DFT results

At the r2SCAN+U level, F5MnOV [P1, #1] shows a net magnetic moment μ of 0.6 μ_B/atom.
According to r2SCAN+rVV10, Cs3Lu2Zn2Cl13 [C2] has a net magnetic moment μ of 0.0 μ_B/atom.
At the r2SCAN meta-GGA level, AsClHfO4 [C2/m, #12] shows a net magnetic moment μ of 0.0 μ_B/atom.
According to r2SCAN+rVV10, LuAlCl6 [C2/c] has a net magnetic moment μ of 0.0 μ_B/atom.
According to r2SCAN meta-GGA, Li3MnPS [I2_12_12_1, #24] has a net magnetic moment μ of 0.0 μ_B/atom.
At the DFT (PBE) level, Ta5PtB4 (tantalum platinum boride) [Pmmn, #59] shows a net magnetic moment μ of 0.0 μ_B/atom.
At the r2SCAN+rVV10 level, double perovskite barium manganese tungstate shows a net magnetic moment μ of 0.0 μ_B/atom.
According to r2SCAN+U, Na2FePtO4(OH) [C2/m] (remark: the magnetic order is undecided) has a net magnetic moment μ of 0.5 μ_B/atom.
According to DFT (PBE), CsCuS2 (cesium copper sulfide) [Cmcm, #63] has a net magnetic moment μ of 0.0 μ_B/atom.
According to r2SCAN meta-GGA, La2CuSnO6 (lanthanum copper tin oxide) [P2_1/c, #14] has a net magnetic moment μ of 0.0 μ_B/atom.
According to r2SCAN meta-GGA, Ca5Fe3O10 (calcium iron oxide) [P4/mmm, #123] has a net magnetic moment μ of 0.0 μ_B/atom.
According to DFT (PBE), ZrV2H4 [I41/a] has a net magnetic moment μ of 0.0 μ_B/atom.